Simulation summary

[r²SCAN] C1 Si3 Sn2 (Imm2, no. 44), under biaxial strain of +0.75% in the (100) plane: lattice constant a = 3.783 Å, lattice constant b = 3.943 Å, lattice constant c = 16.77 Å, density = 4.430 g/cm³, mean distance to the nearest neighbour = 2.322 Å, shortest distance from C to its first shell of neighbours = 2.105 Å
[HSE] Ge2 Pb2 S1 Te3 (R3m, no. 160), under biaxial strain of +2.4% in the (0001) plane: lattice constant a = 4.383 Å, lattice constant c = 43.13 Å, density = 6.764 g/cm³, mean distance to the nearest neighbour = 2.936 Å, shortest distance from S to its first shell of neighbours = 2.853 Å, longest distance from S to its first shell of neighbours = 3.077 Å
[r²SCAN] Cu1 Ir1 Ti4 (P4/mmm, no. 123): lattice constant a = 3.015 Å, lattice constant c = 10.13 Å, density = 8.068 g/cm³, mean distance to the nearest neighbour = 2.685 Å
[r²SCAN] Al9 Mo2 Ti1 (Fmmm, no. 69): lattice constant a = 5.355 Å, lattice constant b = 8.376 Å, lattice constant c = 16.10 Å, density = 4.438 g/cm³, mean distance to the nearest neighbour = 2.666 Å